CoCrS2Br2, atomically thin sheet, uniaxial strain of +1% parallel to the shortest primitive vector; DFT (PBEsol); ionisation energy 5.62 eV
C3NH5Cl, sheet; DFT (PBEsol); ionisation energy 6.74 eV
ordered SnS0.5Se0.5, atomically thin sheet, in-plane ε_xx = ε_yy = +1.5%; PBE0@PBE; ionisation energy 4.89 eV
NbSe2Cl2, sheet, +2% uniaxial strain in its plane, at right angles to a shortest lattice vector, other dimensions held; HSE12; ionisation energy 6.10 eV
As5P, atomically thin sheet, in-plane ε_xx = ε_yy = +1.5%; DFT (PBEsol) (remark: doubtful: the k-points may have missed a band edge, or a crossing of bands); ionisation energy 4.23 eV
ZnBr2, atomically thin sheet; DFT (PBEsol); ionisation energy 6.94 eV
ScSbSeTe2, sheet; DFT (PBEsol) (remark: doubtful); ionisation energy 5.68 eV
ordered SnSe0.5Te0.5, atomically thin sheet; HSE12; ionisation energy 4.21 eV
SnS2, atomically thin sheet; DFT-LDA; ionisation energy 6.92 eV
Sn2ZrS6, atomically thin sheet; DFT (PBEsol); ionisation energy 6.59 eV
AlSe, sheet; r2SCAN meta-GGA; ionisation energy 6.04 eV
CdSn5O6, sheet; r2SCAN meta-GGA (remark: doubtful); ionisation energy 5.00 eV